Q: What does HSE06 give for trigonal PbGeSi [P$\bar{3}$m1] (on the lattice of SnGeSi)?
A: The DOS near E$_{F}$ (about ±0.2 eV) is 0.275 states/eV per atom.

Q: What does HISS give for monoclinic Nb$_{2}$Mo$_{5}$ [C2/m] (+3% biaxial strain in the (001) plane, other dimensions held)?
A: The DOS near E$_{F}$ (about ±0.2 eV) is 0.407 states/eV per atom, the total energy per atom referenced to zero strain is 53.08 meV atom⁻¹ and the mean in-plane stress σ$_{∥}$ (positive = tensile) is 16.50 GPa.

Q: What does PBEsol give for Ti3TaAl2C2 [P3m1] (-0.75% biaxial strain in the (10-10) plane)?
A: The DOS near E$_{F}$ (about ±0.2 eV) is 0.368 states/eV per atom, the total energy per atom referenced to zero strain is 1.845 meV atom⁻¹ and the mean in-plane stress σ$_{∥}$ (positive = tensile) is -2.793 GPa.

Q: What does r²SCAN give for monoclinic Ir$_{2}$Ag$_{3}$Cu$_{2}$ [C2/m]?
A: The DOS near E$_{F}$ (about ±0.2 eV) is 0.879 states/eV per atom.

Task: estimate the r²SCAN result for monoclinic ReAu$_{3}$Cu [C2/c].
Answer: DOS near E$_{F}$ (about ±0.2 eV) 0.456 states/eV per atom, spin polarization near the Fermi level 21.85 % and largest local spin magnetic moment μ$_{spin}$ 1.825 μB

Task: estimate the HSE12 result for Sc3GeN [Pm-3m] (at 6 GPa).
Answer: DOS near E$_{F}$ (about ±0.2 eV) 0.402 states/eV per atom

Task: estimate the r²SCAN result for tetragonal CaNiN [P4/mmm] (+0.8% uniaxial strain along [001]).
Answer: DOS near E$_{F}$ (about ±0.2 eV) 0.498 states/eV per atom, average v$_{F}$ 4.608 10⁵ m/s, total energy per atom referenced to zero strain 1.416 meV atom⁻¹ and uniaxial tensile stress (negative in compression) 3.840 GPa

Q: What does r²SCAN give for trigonal Cr$_{6}$N [P$\bar{3}$1m]?
A: The DOS near E$_{F}$ (about ±0.2 eV) is 1.050 states/eV per atom.

Q: What does r²SCAN give for orthorhombic Nb$_{3}$V$_{2}$W$_{3}$ [Immm]?
A: The DOS near E$_{F}$ (about ±0.2 eV) is 0.837 states/eV per atom, the G$_{H}$ is 79.95 GPa, the Young's modulus E in the Hill approximation is 214.4 GPa, the Poisson's ratio (Voigt–Reuss–Hill average) is 0.341, the polycrystalline longitudinal elastic wave velocity v$_{l}$ is 5.237 km/s and the S-wave velocity of the polycrystalline material is 2.572 km/s.

Q: What does r²SCAN give for hexagonal CrIr$_{3}$ [P6$_{3}$/mmc] (+2.25% uniaxial strain along [0001])?
A: The DOS near E$_{F}$ (about ±0.2 eV) is 0.731 states/eV per atom, the spin polarization near the Fermi level is 37.66 % and the largest local spin magnetic moment μ$_{spin}$ is 2.135 μB.

Q: What does BEEF-vdW give for tetragonal Y$_{4}$AuZn [P4/mmm] (+2.4% biaxial strain in the (001) plane, other dimensions held)?
A: The DOS near E$_{F}$ (about ±0.2 eV) is 1.637 states/eV per atom, the total energy per atom referenced to zero strain is 11.64 meV atom⁻¹ and the mean in-plane stress σ$_{∥}$ (positive = tensile) is 2.720 GPa.

Q: What does r2SCAN+D3(BJ) give for trigonal CaMgCu$_{2}$Sb$_{2}$ [P$\bar{3}$m1]?
A: The DOS near E$_{F}$ (about ±0.2 eV) is 0.057 states/eV per atom.